SiO2(101) surface (α-cristobalite) bearing 4.9 OH/nm² as single silanols, reaction O-SiCl3* + H2O → O-SiCl2(OH)* + HCl (co-reactant's ligand exchange; following O-H* + SiCl4 → O-SiCl3* + HCl; the grafted Si is bonded to one O of the surface), 1.63 nm² cell
functional: RPBE//r²SCAN+rVV10
remark: not checked against measurements
adsorption energy before reaction (negative if bound): -0.39 eV
reaction energy (from the separated reactants to the separated products): -0.23 eV
reaction energy (from the separated reactants to the separated products, at the best site found): -0.33 eV
reaction energy (from the separated reactants to the adsorbed products, before desorption): -0.34 eV
desorption energy of the gaseous product: 0.11 eV

polar orthorhombic (Pca21) HfO2 with Al on 6.25% of the cation sites and compensating vacancies on 1.56% of the O sites, (001) film at -1% biaxial strain, one quasi-random Hf30Al2O63 cell
functional: r²SCAN+rVV10
volume per cation site: 32.38 Å³
mean polar displacement of the anions from their fluorite sites: 0.253 Å
mean in-plane stress (positive if tensile): -4.5 GPa